Computed values

formula	system	method	remark	result
OH adsorbed on α-cristobalite SiO2(101) with 2.4 OSiMe3 and 2.4 OH per nm²	coverage 0.61 × 10¹⁴ cm⁻², molecular state	HSE06-D3//r2SCAN+rVV10	not checked against measurements; one of several forms of this termination; at best metastable, as a reacted form is lower in r2SCAN+rVV10	adsorption energy E_ads (negative = exothermic) -0.56 eV
SiH2/m-HfO2(-111) adsorption system, fluorinated surface with 18.3 fluorine atoms/nm²	coverage 0.76 × 10¹⁴ cm⁻², molecular state	HSE06-D3//r2SCAN+rVV10	not checked against measurements; the surface is metastable, as it has a lower form; a bond of the surface opens	adsorption energy E_ads (negative = exothermic) -1.40 eV
Mo(CO)6 adsorbed on Si(100)-(2×1) with one OH and one H per dimer, all OH on the same side of the row	coverage 0.85 × 10¹⁴ cm⁻², molecular state	HSE06-D3//r2SCAN+rVV10	not checked against measurements	adsorption energy E_ads (negative = exothermic) -0.56 eV
H2O adsorbed on Mo(110) precovered with 10.7 O per nm²	1.12 nm² cell	RPBE//rev-vdW-DF2	the same calculation in rev-vdW-DF2 missed its lab check on clean surfaces; the layer rearranges into a lower form than its reference	E_ads (negative if bound) -0.17 eV; change in adsorbate binding energy from the clean surface (positive = weakened, negative = strengthened) 0.12 eV
CH3OH adsorbed on Ru(0001) precovered with 11.8 O per nm²	1.02 nm² cell	optB88-vdW//rev-vdW-DF2	the same calculation in rev-vdW-DF2 missed its lab check on clean surfaces	E_ads (negative if bound) -0.81 eV; change in adsorbate binding energy from the clean surface (positive = weakened, negative = strengthened) -0.03 eV
TiCl4 on the fluorinated α-Al2O3 (1-102) face with 8.2 on-top F and 8.2 bridging F per square nanometre	coverage 0.82 × 10¹⁴ cm⁻², molecular state	r2SCAN+rVV10	not checked against measurements; the surface is metastable, as it has a lower form; at best metastable, as a reacted form is lower in r2SCAN+rVV10; a bond of the surface opens	adsorption energy E_ads (negative = exothermic) -1.68 eV
SiH2(NHtBu)2 adsorbed on hydroxylated monoclinic ZrO2(-111), with 4.5 bridging OH per nm²	coverage 0.75 × 10¹⁴ cm⁻², molecular state	RPBE-D3//r2SCAN+rVV10	not checked against measurements; a bond of the surface opens	adsorption energy E_ads (negative = exothermic) -1.51 eV
O/β-Si3N4(0001) (6.0 NH2 nm⁻², 6.0 NH nm⁻²)	surface concentration 0.67E14 cm-2	RPBE-D3//r2SCAN+rVV10	not checked against measurements; at best metastable, as a reacted form is lower in r2SCAN+rVV10	adsorption energy E_ads (negative = exothermic) -2.43 eV; ΔE_ads relative to ½ O2(g) 0.46 eV